Computed values

- Cu2SeS (space group P21): HSE12s theoretical band gap 0.0 eV
- Ni2SiO4 (space group Fd-3m), Cd substituting for Ni, 1 in 8: PBEsol+DMFT largest lasting moment of a d shell in the paramagnet 1.886 μB, largest instantaneous moment of a d shell 1.916 μB
- In₂AlAsSb₂ (space group Pm), neutral In vacancy (VIn) (site 2 of 4), pure-element reservoirs, 24-atom supercell: PBEsol (remark: doubtful: it includes the strain energy of another functional's geometry) formation energy 1.9 eV
- Zr₈Ge₂C₃N₃ (space group P-3m1), neutral C on the N site (CN) (site 2 of 2), simulation box of 48 atoms: BEEF-vdW density of states within about 0.4 eV of the Fermi level 0.294 states/eV per atom
- WMoSSe₃ (space group Pmc2₁), 2D form, 2-layer: HSE06+D3 mean distance to the nearest neighbour 2.447 Å, height between the outermost atoms 9.903 Å, mean spacing of the layers 6.536 Å
- Ni2AgSn4 (space group R-3m), Pt substituting for Ni, 1 in 8: PBEsol density of states within about 0.4 eV of the Fermi level 0.372 states/eV per atom
- Co8Pt3 (space group C2/m): PBEsol density of states within about 0.4 eV of the Fermi level 1.122 states/eV per atom, spin polarisation near the Fermi level -55.23 %, largest spin moment on one atom 1.758 μB
- Cr₄ZnC₂P(11-20) surface (space group P-6m2), 5.7 Å slab: PBEsol theoretical band gap 0.0 eV
- La₂Pd₃CuAl₄ (space group P-4m2), neutral Al on the Pd site (AlPd) (4-fold site), pure-element reservoirs, 30-atom supercell: PET-MAD-S 1.6 (machine-learned potential) formation energy 0.9 eV
- NbRhPtPd (space group I-4m2): PET-OMAD-S (machine-learned potential) bulk modulus 241 GPa
- In₄AsSb₃ (space group P3m1), neutral In on the Sb site (InSb) (site 1 of 3), simulation box of 32 atoms: r²SCAN+SOC density of states within about 0.4 eV of the Fermi level 0.150 states/eV per atom
- VSi₂ (space group I4/mmm), neutral Si vacancy (Vac(Si)), simulation box of 27 atoms: HSE06 density of states within about 0.4 eV of the Fermi level 0.398 states/eV per atom
- Sc₂SbSe (space group P-6m2): PBEsol (remark: without LO-TO splitting) highest zone-center phonon frequency 270 cm⁻¹
- A15 Nb3Sn (space group Pm-3n), La substituting for Nb, 1 in 24: r2SCAN substitution energy 1.9 eV
- MgCd₃Zn₂S₆(10-10) surface (space group P31m), 6.0 Å slab: vdW-DF-cx electron affinity 3.7 eV
- SrPt5 (space group P6/mmm), Al substituting for Pt (6-fold site), 1 in 30: r²SCAN+rVV10 density of states within about 0.4 eV of the Fermi level 0.624 states/eV per atom